Al2PtRu [P4/mmm] was studied in DFT-PBEsol, where its cell volume per atom equals 13.5 Å^3/atom.

FeNiPt2 [P4/mmm] (-2.25% [001] uniaxial strain) was studied in OFR2, where its cell volume per atom equals 13.2 Å^3/atom.